Computed values

We ran ωB97X-D3(BJ) on the gas-phase ligand-exchange reaction RhCl3 + Si2H6 → RhHCl2 + SiH3SiH2Cl and found that its second reactant's reacting Si–H bond length is 1.49 Å, its Mayer bond order in reactant 2 of the Si–H bond involved in the reaction is 0.95 and its Hirshfeld partial charge on Si at the reaction site of the second reactant is 0.2 e.

We ran r2SCAN ΔSCF on r2SCAN+rVV10 geometries on a surface Ru atom (bonded to H and 9 Ru, and to Si of the adsorbate; 0.1 Å above the adsorbate-free surface's top heavy atom; one of 2 alike) beside reacted SiH2Cl2 (split into Cl2Si (on Ru) and 2 × H (on Ru)) on pristine ruthenium (0001) substrate (coverage 0.99 per nm²) (remark: its lab check passed, but had no case like this; other products may be lower) and found that its Ru 3d5/2 BE (vs. EF, one-point calibration to experiment) is 279.64 eV, its ΔEB(Ru 3d5/2) relative to the substrate line is -0.35 eV, its initial-state contribution to the Ru 3d5/2 core-level shift relative to the substrate peak is -0.40 eV and its final-state relaxation term in BE(Ru 3d5/2) − BE(substrate Ru 3d5/2) is 0.05 eV.

We ran DFT-r2SCAN on F on O's site in amorphous InGaZnO4 (at an O site originally bonded to Ga at 1.89 Å, Zn at 1.95 Å, In at 2.12 Å, Fermi level at the conduction band minimum, against ½F2 and ½O2) (remark: a learned potential made the glass; not checked against measurements; one site in one model) and found that its formation energy at charge +1 is -1.08 eV and its formation energy at charge -1 is 1.84 eV.

We ran RPBE-D3//r2SCAN+rVV10 on NH2 on α-cristobalite SiO2(101) with 4.9 F/nm² (coverage 0.61 per nm², intact) (remark: not checked against measurements) and found that its adsorption energy, negative when adsorption is favourable is -0.24 eV.